{"compound": "AgTi2", "space_group": "No. 139", "system": "(101) surface, film thickness 14.1 Å", "method": "r2SCAN+SOC", "remark": "doubtful: it includes the strain energy of another functional's geometry", "γ_surf [J/m²]": 2.04}
{"compound": "AgCuF3", "space_group": "No. 62", "system": "(001) surface, film thickness 8.3 Å", "method": "SevenNet-0 (machine-learned potential)", "γ_surf [J/m²]": 0.21}
{"compound": "Mg2FeGa3", "space_group": "P63/mmc", "system": "(10-10) surface, 9.0 Å film", "method": "HSE03", "remark": "doubtful: it includes the strain energy of another functional's geometry", "γ_surf [J/m²]": 0.65}
{"compound": "Cu2RuTa", "space_group": "No. 139", "system": "(100) surface, film thickness 7.3 Å", "method": "r2SCAN", "γ_surf [J/m²]": 2.48}
{"compound": "Al6FeSi2", "space_group": "No. 189", "system": "(10-10) surface, film thickness 5.8 Å", "method": "LDA", "remark": "doubtful: it includes the strain energy of another functional's geometry", "γ_surf [J/m²]": 1.15}
{"compound": "silver sulphite (Ag2SO3)", "space_group": "No. 14", "system": "(001) surface, film thickness 4.7 Å", "method": "r2SCAN", "γ_surf [J/m²]": 0.36}
{"compound": "Pb4CdS5", "space_group": "Immm", "system": "(100) surface, 8.2 Å film", "method": "vdW-DF2", "remark": "doubtful: it includes the strain energy of another functional's geometry", "γ_surf [J/m²]": 0.34}
{"compound": "Sc2Zr2N3", "space_group": "C2/m", "system": "(001) surface, 10.9 Å film", "method": "r2SCAN+SOC", "remark": "doubtful: it includes the strain energy of another functional's geometry", "γ_surf [J/m²]": 2.08}
{"compound": "In2Te", "space_group": "No. 63", "system": "(100) surface, film thickness 6.5 Å", "method": "HSE12s", "remark": "doubtful: it includes the strain energy of another functional's geometry", "γ_surf [J/m²]": 0.23}
{"compound": "O8TiZr3", "space_group": "No. 65", "system": "(100) surface, film thickness 10.1 Å", "method": "MACE-MPA-0 (machine-learned potential)", "γ_surf [J/m²]": 0.76}
{"compound": "Au2Ga2ScY", "space_group": "No. 164", "system": "(11-20) surface, film thickness 6.6 Å", "method": "SevenNet-0 (machine-learned potential)", "γ_surf [J/m²]": 1.00}
{"compound": "Pb5S2SeTe2", "space_group": "No. 44", "system": "(010) surface, film thickness 12.4 Å", "method": "revTPSS", "remark": "doubtful: it includes the strain energy of another functional's geometry", "γ_surf [J/m²]": 0.14}
{"compound": "Al2GaHf3NiPd2", "space_group": "No. 38", "system": "(010) surface, film thickness 18.2 Å", "method": "PET-OMat-S (machine-learned potential)", "γ_surf [J/m²]": 1.80}
{"compound": "Nb2TaW8", "space_group": "No. 12", "system": "(100) surface, film thickness 7.8 Å", "method": "r2SCAN", "γ_surf [J/m²]": 3.48}
{"compound": "Cu2LaP2", "space_group": "No. 129", "system": "(100) surface, film thickness 8.4 Å", "method": "r2SCAN+SOC", "remark": "doubtful: it includes the strain energy of another functional's geometry", "γ_surf [J/m²]": 0.83}
{"compound": "GeO8TiZr2", "space_group": "No. 65", "system": "(010) surface, film thickness 10.0 Å", "method": "HSE06", "γ_surf [J/m²]": 1.03}